First-principles data

Compound, System, Theory, Remark, Result
amorphous Ga-Zn oxide (Ga:Zn = 1:2), "Zn atom (bonded to 5 O; 3.87 Å from the defect) at an O vacancy (charge +2; the missing O was bonded to 1 Ga and 3 Zn; nearest metals Zn at 2.1 Å, Zn at 2.3 Å, Zn at 2.5 Å, Ga at 3.1 Å and Zn at 3.3 Å)", LAK on r2SCAN geometries, "such values missed their lab check; a learned potential made the glass; includes a lasting rearrangement of the glass; the sign means little, as η is near 1", ⁶⁷Zn quadrupolar coupling constant C_Q -23.9 MHz
a-InZnO (In:Zn = 1:2), "Zn atom (bonded to 5 O; 3.78 Å from the defect) at an O vacancy holding one H (charge +1; as H on metal; the missing O was bonded to 2 In and 2 Zn; nearest metals Zn at 2.0 Å, In at 2.1 Å, Zn at 2.1 Å, In at 2.5 Å and Zn at 2.9 Å)", r2SCAN meta-GGA, such values missed their lab check; a learned potential made the glass, ⁶⁷Zn quadrupolar coupling constant C_Q 18.1 MHz; EFG asymmetry parameter η 0.66
amorphous Ga-Zn oxide (Ga:Zn = 1:5), "Zn atom (bonded to 4 O; 3.84 Å from the defect) at interstitial H (charge -1; as a hydroxyl; nearest metals Zn at 2.5 Å, Zn at 2.5 Å, Zn at 2.6 Å, Zn at 2.6 Å and Zn at 2.9 Å)", HSE06 on r2SCAN geometries, "such values missed their lab check; a learned potential made the glass; it may ionize in a larger cell; metals trap two of the electrons, and in HSE06 such forms are almost never as stable as charge +1; includes a lasting rearrangement of the glass; the sign means little, as η is near 1", ⁶⁷Zn quadrupolar coupling constant C_Q -17.4 MHz
amorphous indium gallium zinc oxide with an atomic ratio of In:Ga:Zn = 2:1:3, "Zn atom (bonded to 4 O; 3.65 Å from the defect) at an O vacancy (charge +2; the missing O was bonded to 1 In, 1 Ga and 2 Zn; nearest metals Zn at 2.2 Å, Ga at 2.3 Å, Zn at 2.4 Å, In at 2.6 Å and Zn at 3.4 Å)", LAK on r2SCAN geometries, such values missed their lab check; a learned potential made the glass, ⁶⁷Zn quadrupolar coupling constant C_Q 35.6 MHz
a-GaZnO (Ga:Zn = 1:1), "Zn atom (bonded to 4 O; 2.67 Å from the defect) at an O vacancy holding one H (charge +1; as H on metal; the missing O was bonded to 1 Ga and 3 Zn; nearest metals Ga at 1.9 Å, Zn at 2.1 Å, Zn at 2.7 Å, Ga at 2.8 Å and Zn at 3.1 Å)", r2SCAN meta-GGA, such values missed their lab check; a learned potential made the glass, ⁶⁷Zn quadrupolar coupling constant C_Q 32.9 MHz; EFG asymmetry parameter η 0.84
a-InZnO (In:Zn = 1:5), "Zn atom (bonded to 4 O; 3.69 Å from the defect) (the lower in coupling of 2 such) at an O vacancy holding one H (charge -1; as H on metal; the missing O was bonded to 2 In and 2 Zn; nearest metals Zn at 1.8 Å, Zn at 2.0 Å, In at 2.3 Å, In at 2.7 Å and Zn at 3.4 Å)", HSE06 on r2SCAN geometries, "such values missed their lab check; a learned potential made the glass; it may ionize in a larger cell; metals trap two of the electrons, and in HSE06 such forms are almost never as stable as charge +1", ⁶⁷Zn quadrupolar coupling constant C_Q 15.5 MHz
amorphous Ga-Zn oxide (Ga:Zn = 2:1), "Zn atom (bonded to 4 O; 3.41 Å from the defect) at an O vacancy with one H 3.0 Å away (charge -1; as H on metal; the missing O was bonded to 2 Ga and 2 Zn; the metals nearest to the vacant site are Ga at 1.1 Å, Ga at 1.7 Å, Zn at 2.5 Å, Ga at 3.2 Å and Zn at 3.4 Å)", LAK on r2SCAN geometries, such values missed their lab check; a learned potential made the glass; metals trap two of the electrons; includes a lasting rearrangement of the glass, ⁶⁷Zn quadrupolar coupling constant C_Q -30.2 MHz
amorphous indium gallium zinc oxide with an atomic ratio of In:Ga:Zn = 1:1:2, "Zn atom (bonded to 4 O at 1.91 to 2.03 Å), defect-free, quenched sample 7", r2SCAN meta-GGA, such values missed their lab check; a learned potential made the glass, ⁶⁷Zn quadrupolar coupling constant C_Q 34.9 MHz; EFG asymmetry parameter η 0.40
a-InZnO (In:Zn = 1:3), "Zn atom (bonded to 4 O; 2.51 Å from the defect) at interstitial H (charge +1; as a hydroxyl; nearest metals Zn at 2.3 Å, Zn at 2.4 Å, Zn at 2.5 Å, Zn at 2.8 Å and In at 3.3 Å)", HSE06 on r2SCAN geometries, such values missed their lab check; a learned potential made the glass; includes a lasting rearrangement of the glass, ⁶⁷Zn quadrupolar coupling constant C_Q 23.9 MHz
amorphous indium gallium zinc oxide with an atomic ratio of In:Ga:Zn = 5:1:6, "Zn atom (bonded to 4 O; 2.83 Å from the defect) at an O vacancy holding two H (charge 0; as one H on metal and a hydroxyl; the missing O was bonded to 2 In and 1 Ga; nearest metals Ga at 1.9 Å, In at 2.3 Å, In at 2.5 Å, Zn at 3.2 Å and Zn at 3.8 Å)", r2SCAN meta-GGA, such values missed their lab check; a learned potential made the glass; it may ionize in a larger cell, ⁶⁷Zn quadrupolar coupling constant C_Q 26.8 MHz; EFG asymmetry parameter η 0.06